Simulation summary

Compound  Method  Remark  Ec − EF at the interface [eV]  EF − Ev at the interface [eV]
L12 VRh3(110) contact to cubic Y2O3(110)  r2SCAN+rVV10 with HSE06 band edges  this method failed a lab check: a barrier's change between two metals on one substrate  1.67  4.01